DFT results

Crystal	Space group	Case	Functional	Result
monoclinic NbW2S6	Cm	-	PBE+D3(BJ)	E_form -1.04 eV/atom
orthorhombic Rb2Pd3Se4	Fddd	(010) face, film thickness 11.1 Å	DFT-r2SCAN	specific surface energy 0.78 J m-2